At the r2SCAN+D4 level, CuPt-ordered GaP0.5As0.5 in R3m shows a calculated min. direct gap of 1.530 eV. In the lab, GaP0.5As0.5 (alloy, F-43m) shows a smallest direct gap of 2.04 eV (polycrystal, 1e+17 carriers per cm³, 300 K, electroreflectance).
At the PBE level, rhombohedral AlInSc2O6 in R3 (under biaxial strain of +2% in the (0001) plane, other dimensions fixed) (remark: doubtful) shows a hole effective mass mh* harmonically averaged over directions of 1.375 m_0 and a total energy per atom referenced to zero strain of 11.78 meV per atom.
At the PBE level, rhombohedral TiSiC2 in R3m (+2% strain applied along the [0001] axis) (remark: without LO-TO splitting) shows an ω_max(Γ) of 715 cm^-1.
At the LDA level, hexagonal WMoP2I2 in P-6m2 (external pressure of 1 GPa) shows a calculated E_gap of 0.00 eV.
According to PET-OMat-S (machine-learned potential), trigonal CrMoW2N4 in P3m1 (remark: without LO-TO splitting) has an ω_max(Γ) of 610 cm^-1.
At the HSE06 level, a nanosheet of SnHfS4 shows a calculated E_gap of 1.21 eV.
At the optB88-vdW level, β-BiI ((100)-plane biaxial strain: -0.5%) shows a total energy per atom referenced to zero strain of 0.225 meV per atom and a ⟨σ∥⟩ (tension positive) of -0.183 GPa.
According to PBE, Zr2CrSi6 in C222 has a V/N of 15.2 Å3/atom.
At the MS2 level, monoclinic MnBr2 in C2/m (under biaxial strain of +1.6% in the (001) plane, other dimensions fixed) shows a magnetic moment per atom of 0.00 μ_B/atom.
At the HSE06@PBE level, tetragonal Sn2SrCaO6 in P4/mmm shows a calculated E_gap of 3.38 eV.
According to PET-OMAD-S (machine-learned potential), rhombohedral RbO3Br in R3m (constrained to the CsO3Br lattice) has a min. optical phonon freq. at Γ (imag. as negative) of 55.67 cm^-1.
According to PBEsol, trigonal Al4YBN6 in P3m1 has a unit cell dimension a of 3.120 Å, a unit-cell edge length c of 15.35 Å, a mass per unit volume of 3.745 g/cc and a mean NN distance of 1.839 Å.